Calculated properties

aqueous [Zn(C7H4O3)(H2O)4], octahedral, singlet, ligand bound by 1 carboxyl O and 1 phenolic O; ligand, in any protonation state: salicylate
functional: ωB97M-V/SMD//B3LYP-D4 with no outer waters
WBI(Zn–O), ligand phenolic group: 0.16
Wiberg bond index (WBI) for Zn–O(carboxyl): 0.14
lowest Zn–OH2 Wiberg bond index: 0.09
Zn–H₂O Wiberg bond order (highest value): 0.10